crystal  space group  theory  result
Cr4RhIr  F-43m  DFT (r2SCAN)  plasma frequency 3.91 eV; Fermi velocity vF (rms) 3.65 ×10⁵ m/s; ρ0 × λ 13.8 ×10⁻¹⁶ Ω m²
Ti6FeS2  P-62m  DFT (r2SCAN)  magnetization 0.027 T; spin polarization ratio at the Fermi level 13 %
ordered Ba0.5Ca0.5Si  Amm2  DFT (r2SCAN)  absorption cross section per unit volume of a small sphere in water from 400 to 700 nm 12 μm²/μm³; absorption cross section per unit volume of a small sphere in water from 700 to 1350 nm 5.7 μm²/μm³
Cs2RuF6  I4/mmm  DFT (r2SCAN)  Curie–Weiss temperature -1.3 K